Within r²SCAN, the (100) surface of In3AsSSe2 [Pmn21] (6.2 Å film) is found to have an ionization energy of 5.75 eV.
The (110) surface of Ga2SiSe [I-42d] (8.0 Å film) was studied in HSE06, where its ionization energy equals 5.41 eV.
the Al3As2Sb(10-10) surface [P6_3mc] (10.7 Å thick film) was studied in LDA, where its ionization energy equals 4.89 eV.
A nanosheet of manganese rhodium chloride MnRhCl6 [C2] (thickness of 2 layers) was studied in r2SCAN+rVV10, where its ionization energy equals 6.82 eV.
the intermetallic LiBaBi(11-20) surface [P6_3/mmc] (5.0 Å thick film) was studied in HSE06, where its ionization energy equals 3.00 eV.
A nanosheet of ordered GaTe0.25Se0.25S0.5 was studied in PBEsol (remark: doubtful), where its ionization energy equals 5.25 eV.
The (100) surface plane of rubidium nickel chloride Rb2NiCl5 [I4mm] (10.5 Å thick film) was studied in PBEsol, where its ionization energy equals 6.24 eV.
The (010) surface plane of rubidium beryllium chloride RbBeCl3 [Cmc2_1] (13.7 Å thick film) was studied in r²SCAN, where its ionization energy equals 7.17 eV.
Within r²SCAN, the SrCO3(010) surface [P2_1/m] (5.1 Å thick film) is found to have an ionization energy of 6.54 eV.
A nanosheet of GaTeSiAs [P3m1] (thickness of 3 layers) was studied in GAM (remark: doubtful), where its ionization energy equals 5.18 eV.
Within HSE03, a S atom occupying a Se lattice site (SSe) (site 1 of 3) in a sheet of ordered WSe1.5Te0.5 (S doping level: 16.7%) (remark: doubtful) is found to have an ionization energy of 5.46 eV.
A nanosheet of GeI2 [P6_3mc] (thickness of 4 layers) was studied in rVV10, where its ionization energy equals 5.99 eV.
Within r2SCAN+D4, a nanosheet of BiSbTe3 [P2_1/m] (1L) is found to have an ionization energy of 5.31 eV.
Within r²SCAN, the (11-20) surface plane of cadmium mercury oxide Cd2HgO3 [R-3m] (6.8 Å thick film) is found to have an ionization energy of 5.29 eV.
Within HISS, the (11-20) surface of InAl4As4Sb [R3m] (8.3 Å film) is found to have an ionization energy of 5.79 eV.
Within PBEsol, the Ba2GeNAs(010) surface [P2_1/m] (8.4 Å thick film) is found to have an ionization energy of 2.94 eV.